Formula  Case  Functional  Remark  net Ru atom uptake per ALD cycle at 100 °C [atoms/nm²]
thermal ALD of Ru on Ru(101̄5) using Ru(p-cymene)(CHD) and CH₃OH  doses: 10 Pa for 2 s then 100 Pa for 10 s, with 5 s purges, chd: 1,3-cyclohexadiene, cymene: p-cymene  a mean-field microkinetic model on rev-vdW-DF2 (worse than guessing on published processes)  this model missed its lab check; every site acts as a step edge in the model; the precursor already loosens a ligand as it lands; the model has no sink for the precursor's carbon, so any that stays limits growth; by-products leave only because the model's crowding weakens their binding; self-limited growth, with solid C favoured; not yet steady  0.30